## monoclinic Ge₂S₂Sb₂Se₂Te (Cm)
r2SCAN results
remark: doubtful: it includes the strain energy of another functional's geometry
E_mix (ref. Ge₂Sb₂Se₂Te₃ and Ge₂Sb₂Se₂S₃, both Cm): 16.02 meV atom⁻¹